DFT results

With PBEsol, we obtain for the point defect Bi<sub>Ti</sub> in MgB<sub>2</sub>TiO<sub>6</sub> [R-3] (substitution level 1/4) a calculated width of the largest electronic gap close to E<sub>F</sub> of 1.430 eV and a calculated E<sub>gap</sub> (HOMO-LUMO) of 0.080 eV. With PBE, we obtain for a 2D form of Cr<sub>3</sub>AlO<sub>4</sub>Cl<sub>4</sub> a calculated width of the largest electronic gap close to E<sub>F</sub> of 1.138 eV and a calculated E<sub>gap</sub> (HOMO-LUMO) of 1.138 eV. In the lab, undoped InAs (sphalerite, F-43m) shows a band gap of 0.36 eV (at Γ). Calculations on the neutral point defect V<sub>As</sub> in zinc-blende indium(III) arsenide (32 atoms per supercell) with PBEsol yield a calculated width of the largest electronic gap close to E<sub>F</sub> of 0.344 eV and a calculated E<sub>gap</sub> (HOMO-LUMO) of 0.000 eV. Calculations on the neutral point defect V<sub>K</sub> (site 1 of 3) in K<sub>6</sub>Si<sub>2</sub>O<sub>7</sub> [P2<sub>1</sub>/c] (30 atoms per supercell) with WC yield a calculated width of the largest electronic gap close to E<sub>F</sub> of 3.855 eV and a calculated E<sub>gap</sub> (HOMO-LUMO) of 0.000 eV.